Calculated properties

formula; space group; system; method; remark; result
Zn₂BaSb₂; Pnma; free holes; r2SCAN+SOC; The undoped crystal's own electrons and holes change the coefficient by 10 μV/K or more up to 10¹⁹ per cm³ at 300 K, up to 10²⁰ at 600 K and up to 10²⁰ at 900 K, and the second set's often at heavier doping and lower temperature too. Those values, of which some even have their sign reversed, hang on the overlap, and on giving electrons and holes the same relaxation time. r2SCAN can close a real gap. HSE06 gives these bands a gap of 0.05 eV; "peak thermoelectric power factor per relaxation time at 300 K 3.4 ×10¹⁰ W/(m K² s); peak thermoelectric power factor per relaxation time at 600 K 11 ×10¹⁰ W/(m K² s); peak thermoelectric power factor per relaxation time at 900 K 19 ×10¹⁰ W/(m K² s)"
chalcopyrite ZnGeAs₂; -; -; r2SCAN; -; "Zn rms vibrational amplitude per axis at 0 K 4.7 pm; Zn rms vibrational amplitude per axis at 300 K 10.6 pm; Ge rms vibrational amplitude per axis at 0 K 4.1 pm; Ge rms vibrational amplitude per axis at 300 K 8.7 pm; As rms vibrational amplitude per axis at 0 K 4.1 pm; As rms vibrational amplitude per axis at 300 K 8.8 pm"
BiAlF6; R-3; -; r2SCAN; -; "Al–F nearest-neighbor distance 1.81 Å; Bi–F nearest-neighbor distance 2.28 Å"
ErNa₃Cl₆; P2₁/c; -; r2SCAN+rVV10; without LO-TO splitting; highest-frequency Γ mode without LO–TO splitting 281 cm^-1
TaLiSiO₅; C2/c; -; r2SCAN; "has imaginary modes; without LO-TO splitting"; highest-frequency Γ mode without LO–TO splitting 1058 cm^-1
monoclinic CrSrO₄; -; at 300 K; r2SCAN; -; "median mean free path of heat-carrying phonons 7.9 nm; median speed of heat-carrying phonons 2.3 km s⁻¹; median τ of heat-carrying phonons 2.7 ps"
Ag2HgSiS4; Pmn21; electrons; HSE06+SOC; -; "thermopower at 600 K for a doping level of 1e+18 cm⁻³ -394 μV/K; thermopower at 600 K for a doping level of 1e+19 cm⁻³ -205 μV/K; thermopower at 600 K for a doping level of 1e+20 cm⁻³ -69 μV/K"
La2SiO5; C2/c; -; r2SCAN; -; "rate of change of the top mode's frequency with pressure 9.2 cm-1/GPa; Gruneisen parameter of the highest phonon mode 0.69; B0 71 GPa"